Simulation summary

Task: estimate the r²SCAN+rVV10 result for Au2O(SeO3)2 (Pba2).
Answer: phonon contribution to the Helmholtz free energy (T = 50 K) 67 meV atom⁻¹, phonon contribution to the Helmholtz free energy (T = 100 K) 65 meV atom⁻¹, phonon contribution to the Helmholtz free energy (T = 200 K) 53 meV atom⁻¹, phonon contribution to the Helmholtz free energy (T = 298 K) 33 meV atom⁻¹, phonon contribution to the Helmholtz free energy (T = 600 K) -61 meV atom⁻¹ and phonon contribution to the Helmholtz free energy (T = 1000 K) -242 meV atom⁻¹

Task: estimate the r²SCAN result for defect chalcopyrite HgAl2Se4 (I-4).
Answer: phonon contribution to the Helmholtz free energy (T = 50 K) 32 meV atom⁻¹, phonon contribution to the Helmholtz free energy (T = 100 K) 27 meV atom⁻¹, phonon contribution to the Helmholtz free energy (T = 200 K) 5 meV atom⁻¹, phonon contribution to the Helmholtz free energy (T = 298 K) -27 meV atom⁻¹, phonon contribution to the Helmholtz free energy (T = 600 K) -169 meV atom⁻¹ and phonon contribution to the Helmholtz free energy (T = 1000 K) -415 meV atom⁻¹

Task: estimate the r²SCAN+U result for Ni2V2O7 (C2/m).
Answer: phonon contribution to the Helmholtz free energy (T = 50 K) 70 meV atom⁻¹, phonon contribution to the Helmholtz free energy (T = 100 K) 69 meV atom⁻¹, phonon contribution to the Helmholtz free energy (T = 200 K) 60 meV atom⁻¹, phonon contribution to the Helmholtz free energy (T = 298 K) 43 meV atom⁻¹, phonon contribution to the Helmholtz free energy (T = 600 K) -43 meV atom⁻¹ and phonon contribution to the Helmholtz free energy (T = 1000 K) -212 meV atom⁻¹

Q: What does r²SCAN give for LaPtAl (Pnma)?
A: The phonon contribution to the Helmholtz free energy (T = 50 K) is 25 meV atom⁻¹, the phonon contribution to the Helmholtz free energy (T = 100 K) is 19 meV atom⁻¹, the phonon contribution to the Helmholtz free energy (T = 200 K) is -5 meV atom⁻¹, the phonon contribution to the Helmholtz free energy (T = 298 K) is -41 meV atom⁻¹, the phonon contribution to the Helmholtz free energy (T = 600 K) is -194 meV atom⁻¹ and the phonon contribution to the Helmholtz free energy (T = 1000 K) is -456 meV atom⁻¹.

Task: estimate the r²SCAN result for Zr6N (P-31m).
Answer: phonon contribution to the Helmholtz free energy (T = 50 K) 36 meV atom⁻¹, phonon contribution to the Helmholtz free energy (T = 100 K) 33 meV atom⁻¹, phonon contribution to the Helmholtz free energy (T = 200 K) 15 meV atom⁻¹, phonon contribution to the Helmholtz free energy (T = 298 K) -12 meV atom⁻¹, phonon contribution to the Helmholtz free energy (T = 600 K) -139 meV atom⁻¹ and phonon contribution to the Helmholtz free energy (T = 1000 K) -366 meV atom⁻¹

Task: estimate the r²SCAN+rVV10 result for CsPdCl3 (Ibam).
Answer: phonon contribution to the Helmholtz free energy (T = 50 K) 26 meV atom⁻¹, phonon contribution to the Helmholtz free energy (T = 100 K) 18 meV atom⁻¹, phonon contribution to the Helmholtz free energy (T = 200 K) -9 meV atom⁻¹, phonon contribution to the Helmholtz free energy (T = 298 K) -47 meV atom⁻¹, phonon contribution to the Helmholtz free energy (T = 600 K) -207 meV atom⁻¹ and phonon contribution to the Helmholtz free energy (T = 1000 K) -478 meV atom⁻¹

Q: What does r²SCAN+U give for Sr2FeNbO6 (P21/c)?
A: The phonon contribution to the Helmholtz free energy (T = 50 K) is 58 meV atom⁻¹, the phonon contribution to the Helmholtz free energy (T = 100 K) is 56 meV atom⁻¹, the phonon contribution to the Helmholtz free energy (T = 200 K) is 45 meV atom⁻¹, the phonon contribution to the Helmholtz free energy (T = 298 K) is 26 meV atom⁻¹, the phonon contribution to the Helmholtz free energy (T = 600 K) is -71 meV atom⁻¹ and the phonon contribution to the Helmholtz free energy (T = 1000 K) is -255 meV atom⁻¹.

Task: estimate the r²SCAN result for CuNb2O6 (C2).
Answer: phonon contribution to the Helmholtz free energy (T = 50 K) 67 meV atom⁻¹, phonon contribution to the Helmholtz free energy (T = 100 K) 65 meV atom⁻¹, phonon contribution to the Helmholtz free energy (T = 200 K) 57 meV atom⁻¹, phonon contribution to the Helmholtz free energy (T = 298 K) 42 meV atom⁻¹, phonon contribution to the Helmholtz free energy (T = 600 K) -43 meV atom⁻¹ and phonon contribution to the Helmholtz free energy (T = 1000 K) -210 meV atom⁻¹

Task: estimate the r²SCAN result for Sm3Cu3Sb4 (I-43d).
Answer: phonon contribution to the Helmholtz free energy (T = 50 K) 22 meV atom⁻¹, phonon contribution to the Helmholtz free energy (T = 100 K) 17 meV atom⁻¹, phonon contribution to the Helmholtz free energy (T = 200 K) -7 meV atom⁻¹, phonon contribution to the Helmholtz free energy (T = 298 K) -43 meV atom⁻¹, phonon contribution to the Helmholtz free energy (T = 600 K) -198 meV atom⁻¹ and phonon contribution to the Helmholtz free energy (T = 1000 K) -462 meV atom⁻¹

Task: estimate the r²SCAN result for Sn3O4 (Pbam).
Answer: phonon contribution to the Helmholtz free energy (T = 50 K) 54 meV atom⁻¹, phonon contribution to the Helmholtz free energy (T = 100 K) 51 meV atom⁻¹, phonon contribution to the Helmholtz free energy (T = 200 K) 38 meV atom⁻¹, phonon contribution to the Helmholtz free energy (T = 298 K) 17 meV atom⁻¹, phonon contribution to the Helmholtz free energy (T = 600 K) -88 meV atom⁻¹ and phonon contribution to the Helmholtz free energy (T = 1000 K) -282 meV atom⁻¹

Q: What does r²SCAN give for Zn3TeS2 (Cc)?
A: The phonon contribution to the Helmholtz free energy (T = 50 K) is 33 meV atom⁻¹, the phonon contribution to the Helmholtz free energy (T = 100 K) is 29 meV atom⁻¹, the phonon contribution to the Helmholtz free energy (T = 200 K) is 10 meV atom⁻¹, the phonon contribution to the Helmholtz free energy (T = 298 K) is -20 meV atom⁻¹, the phonon contribution to the Helmholtz free energy (T = 600 K) is -153 meV atom⁻¹ and the phonon contribution to the Helmholtz free energy (T = 1000 K) is -388 meV atom⁻¹.

Q: What does r²SCAN give for SrAgAs (P-62m)?
A: The phonon contribution to the Helmholtz free energy (T = 50 K) is 19 meV atom⁻¹, the phonon contribution to the Helmholtz free energy (T = 100 K) is 12 meV atom⁻¹, the phonon contribution to the Helmholtz free energy (T = 200 K) is -16 meV atom⁻¹, the phonon contribution to the Helmholtz free energy (T = 298 K) is -56 meV atom⁻¹, the phonon contribution to the Helmholtz free energy (T = 600 K) is -222 meV atom⁻¹ and the phonon contribution to the Helmholtz free energy (T = 1000 K) is -503 meV atom⁻¹.

Task: estimate the r²SCAN result for Mg2Si5N8 (Cc).
Answer: phonon contribution to the Helmholtz free energy (T = 50 K) 105 meV atom⁻¹, phonon contribution to the Helmholtz free energy (T = 100 K) 104 meV atom⁻¹, phonon contribution to the Helmholtz free energy (T = 200 K) 100 meV atom⁻¹, phonon contribution to the Helmholtz free energy (T = 298 K) 92 meV atom⁻¹, phonon contribution to the Helmholtz free energy (T = 600 K) 36 meV atom⁻¹ and phonon contribution to the Helmholtz free energy (T = 1000 K) -87 meV atom⁻¹

Q: What does r²SCAN give for Ca2GaVO6 (P21/c)?
A: The phonon contribution to the Helmholtz free energy (T = 50 K) is 64 meV atom⁻¹, the phonon contribution to the Helmholtz free energy (T = 100 K) is 63 meV atom⁻¹, the phonon contribution to the Helmholtz free energy (T = 200 K) is 55 meV atom⁻¹, the phonon contribution to the Helmholtz free energy (T = 298 K) is 39 meV atom⁻¹, the phonon contribution to the Helmholtz free energy (T = 600 K) is -45 meV atom⁻¹ and the phonon contribution to the Helmholtz free energy (T = 1000 K) is -213 meV atom⁻¹.

Task: estimate the r²SCAN result for PdGeF6 (R-3).
Answer: phonon contribution to the Helmholtz free energy (T = 50 K) 57 meV atom⁻¹, phonon contribution to the Helmholtz free energy (T = 100 K) 55 meV atom⁻¹, phonon contribution to the Helmholtz free energy (T = 200 K) 44 meV atom⁻¹, phonon contribution to the Helmholtz free energy (T = 298 K) 25 meV atom⁻¹, phonon contribution to the Helmholtz free energy (T = 600 K) -72 meV atom⁻¹ and phonon contribution to the Helmholtz free energy (T = 1000 K) -257 meV atom⁻¹

Task: estimate the r²SCAN+rVV10 result for Sr2MgAs2 (Cmc21).
Answer: phonon contribution to the Helmholtz free energy (T = 50 K) 27 meV atom⁻¹, phonon contribution to the Helmholtz free energy (T = 100 K) 22 meV atom⁻¹, phonon contribution to the Helmholtz free energy (T = 200 K) 0.0 meV atom⁻¹, phonon contribution to the Helmholtz free energy (T = 298 K) -33 meV atom⁻¹, phonon contribution to the Helmholtz free energy (T = 600 K) -177 meV atom⁻¹ and phonon contribution to the Helmholtz free energy (T = 1000 K) -428 meV atom⁻¹

Q: What does r²SCAN give for FeU2S5 (C2/c)?
A: The phonon contribution to the Helmholtz free energy (T = 50 K) is 34 meV atom⁻¹, the phonon contribution to the Helmholtz free energy (T = 100 K) is 30 meV atom⁻¹, the phonon contribution to the Helmholtz free energy (T = 200 K) is 12 meV atom⁻¹, the phonon contribution to the Helmholtz free energy (T = 298 K) is -17 meV atom⁻¹, the phonon contribution to the Helmholtz free energy (T = 600 K) is -147 meV atom⁻¹ and the phonon contribution to the Helmholtz free energy (T = 1000 K) is -378 meV atom⁻¹.

Task: estimate the r²SCAN result for Ti3O (P-31c).
Answer: phonon contribution to the Helmholtz free energy (T = 50 K) 55 meV atom⁻¹, phonon contribution to the Helmholtz free energy (T = 100 K) 54 meV atom⁻¹, phonon contribution to the Helmholtz free energy (T = 200 K) 45 meV atom⁻¹, phonon contribution to the Helmholtz free energy (T = 298 K) 28 meV atom⁻¹, phonon contribution to the Helmholtz free energy (T = 600 K) -63 meV atom⁻¹ and phonon contribution to the Helmholtz free energy (T = 1000 K) -241 meV atom⁻¹

Task: estimate the r²SCAN result for ScZr2 (Cmcm).
Answer: phonon contribution to the Helmholtz free energy (T = 50 K) 27 meV atom⁻¹, phonon contribution to the Helmholtz free energy (T = 100 K) 23 meV atom⁻¹, phonon contribution to the Helmholtz free energy (T = 200 K) 3 meV atom⁻¹, phonon contribution to the Helmholtz free energy (T = 298 K) -29 meV atom⁻¹, phonon contribution to the Helmholtz free energy (T = 600 K) -170 meV atom⁻¹ and phonon contribution to the Helmholtz free energy (T = 1000 K) -416 meV atom⁻¹

Task: estimate the r²SCAN result for Sr2ZnMnO2S2 (P3m1).
Answer: phonon contribution to the Helmholtz free energy (T = 50 K) 42 meV atom⁻¹, phonon contribution to the Helmholtz free energy (T = 100 K) 39 meV atom⁻¹, phonon contribution to the Helmholtz free energy (T = 200 K) 23 meV atom⁻¹, phonon contribution to the Helmholtz free energy (T = 298 K) -2 meV atom⁻¹, phonon contribution to the Helmholtz free energy (T = 600 K) -121 meV atom⁻¹ and phonon contribution to the Helmholtz free energy (T = 1000 K) -337 meV atom⁻¹

Q: What does r²SCAN+rVV10 give for RbMgP (P4/nmm)?
A: The phonon contribution to the Helmholtz free energy (T = 50 K) is 33 meV atom⁻¹, the phonon contribution to the Helmholtz free energy (T = 100 K) is 29 meV atom⁻¹, the phonon contribution to the Helmholtz free energy (T = 200 K) is 10 meV atom⁻¹, the phonon contribution to the Helmholtz free energy (T = 298 K) is -20 meV atom⁻¹, the phonon contribution to the Helmholtz free energy (T = 600 K) is -153 meV atom⁻¹ and the phonon contribution to the Helmholtz free energy (T = 1000 K) is -388 meV atom⁻¹.

Q: What does r²SCAN+rVV10 give for CrTi2S6 (C2/m)?
A: The phonon contribution to the Helmholtz free energy (T = 50 K) is 44 meV atom⁻¹, the phonon contribution to the Helmholtz free energy (T = 100 K) is 42 meV atom⁻¹, the phonon contribution to the Helmholtz free energy (T = 200 K) is 30 meV atom⁻¹, the phonon contribution to the Helmholtz free energy (T = 298 K) is 8 meV atom⁻¹, the phonon contribution to the Helmholtz free energy (T = 600 K) is -99 meV atom⁻¹ and the phonon contribution to the Helmholtz free energy (T = 1000 K) is -299 meV atom⁻¹.

Q: What does r²SCAN give for CdS2O7 (P21/c)?
A: The phonon contribution to the Helmholtz free energy (T = 50 K) is 94 meV atom⁻¹, the phonon contribution to the Helmholtz free energy (T = 100 K) is 91 meV atom⁻¹, the phonon contribution to the Helmholtz free energy (T = 200 K) is 80 meV atom⁻¹, the phonon contribution to the Helmholtz free energy (T = 298 K) is 63 meV atom⁻¹, the phonon contribution to the Helmholtz free energy (T = 600 K) is -20 meV atom⁻¹ and the phonon contribution to the Helmholtz free energy (T = 1000 K) is -181 meV atom⁻¹.

Q: What does r²SCAN+U give for GaTiF6 (P-1)?
A: The phonon contribution to the Helmholtz free energy (T = 50 K) is 56 meV atom⁻¹, the phonon contribution to the Helmholtz free energy (T = 100 K) is 54 meV atom⁻¹, the phonon contribution to the Helmholtz free energy (T = 200 K) is 43 meV atom⁻¹, the phonon contribution to the Helmholtz free energy (T = 298 K) is 24 meV atom⁻¹, the phonon contribution to the Helmholtz free energy (T = 600 K) is -72 meV atom⁻¹ and the phonon contribution to the Helmholtz free energy (T = 1000 K) is -256 meV atom⁻¹.